DFT results

compound & case & method & remark & result \\
\hline
β-Si3N4(0001) with 6.0 NH2 and 6.0 NH per nm² & band of the rock of CH3 bonded to N (mixed with the rock of CH3 bonded to C; the higher in wavenumber of 2 such; 2 modes per cell) at the reacting site before the step N-Hf(NH2)(NEtMe)2* + NH3 → N-Hf(NH2)2(NEtMe)* + HNEtMe (earlier: Hf(NEtMe)4 binds at N-H and loses NEtMe as HNEtMe, then NH3 replaces the grafted group's NEtMe with NH2, releasing HNEtMe), 1.5 nm² cell & rev-vdW-DF2 & such values missed their lab check in r2SCAN+rVV10 & intensity-weighted ⟨ν̃_harm⟩ 1199 cm-1 \\
SiO2(101) (α-cristobalite, 4.9 single silanols/nm²) & band of the bend of OH bonded to Si (the higher in wavenumber of 2 such; one mode per cell) at the reacting site after the step Al-O-H* + Hf(NMe2)4 → Al-O-Hf(NMe2)3* + HNMe2 (earlier: AlMe3 monomer binds at O-H and loses Me as CH4, then H2O replaces the grafted group's Me with OH, releasing CH4 (twice)), 1.6 nm² cell & r2SCAN+rVV10 & such values missed their lab check in r2SCAN+rVV10; the product may have lower forms & harmonic vibrational wavenumber ν̃ 1379 cm-1; ω_harm (D in place of H) 997 cm-1 \\
diamond cubic elemental silicon & (S_Si + C_i) complex, charge +1, Cs symmetry, local vibrational mode: the highest of 2 & PBEsol at r2SCAN's lattice & - & harmonic mode frequency ω (64-site supercell, Brillouin zone sampled at one point) 858 cm-1 \\
bare Ru(0001) & band of the in-plane vibration of H bonded to three Ru (mixed with the up-and-down vibration of H bonded to three Ru; the higher in wavenumber of 2 such; one mode per cell) at the reacting site before the step SiH3* → SiH2* + H* (earlier: SiH4 dissociates at its bond to H), 1.0 nm² cell & rev-vdW-DF2 & such values missed their lab check in r2SCAN+rVV10; other bonds also changed, which the equation doesn't show & harmonic vibrational wavenumber ν̃ 745 cm-1 \\
hydroxyl-terminated α-Al2O3(0001) (15.3 μ-OH/nm²) & band of the O-H stretch of hydrogen-bonded OH bonded to two Al (the higher in wavenumber of 2 such; one mode per cell) at the reacting site after the step O-SiMe3* + ZnEt2 → O-ZnEt* + SiMe3Et (earlier: SiMe3(NMe2) binds at O-H and loses NMe2 as HNMe2), 1.4 nm² cell & PBEsol & such values missed their lab check in r2SCAN+rVV10; another conformer than in r2SCAN+rVV10; the product may have lower forms & harmonic vibrational wavenumber ν̃ 3555 cm-1 \\
hydroxylated m-HfO2(-111) (2.3 terminal OH and 2.3 μ-OH per nm²) & band of the umbrella of CH3 bonded to Al (one mode per cell) at the reacting site after the step O-H* + AlMe3 → O-AlMe2* + CH4, 1.3 nm² cell & rev-vdW-DF2 & such values missed their lab check in r2SCAN+rVV10; the product may have lower forms & harmonic vibrational wavenumber ν̃ 1187 cm-1 \\